Computed values

## Si(100)-(2×1):Cl with one Cl per dimer atom, etch step (*Si)2(*SiCl)SiCl → the surface without it + SiCl2(g) (SiCl2 leaving, with its neighbour's Cl; doped with As; As in place of a subsurface Si, two bonds from the site), 1.18 nm² cell
r²SCAN+rVV10 results
remark: for the first to leave a perfect terrace; for very heavy doping, and the dopant's effect is uncertain by about 0.1 eV; its k-points omit Γ, so the gap may be too wide
highest occupied level of the slab (after the step, with any gaseous product gone, relative to vacuum): -5.46 eV
lowest unoccupied level of the slab (after the step, with any gaseous product gone, relative to vacuum): -5.26 eV

## amorphous SiO2 with a surface OH density of 4.1 nm⁻², reaction O-H* + O-Ga(NMe2)2* → (O)2Ga(NMe2)* + HNMe2 (later ligand exchange; following O-H* + Ga(NMe2)3 → O-Ga(NMe2)2* + HNMe2; the grafted Ga is bonded to one O and one OH of the surface), 1.45 nm² cell
r²SCAN+rVV10 results
remark: one patch of a glass that a learned potential made; the starting surface has a lower form
highest occupied level of the slab (before the step, relative to vacuum): -4.95 eV
lowest unoccupied level of the slab (before the step, relative to vacuum): -1.74 eV
change in the cell's outward dipole (at the transition state, from the surface before the step): 0.49 e Å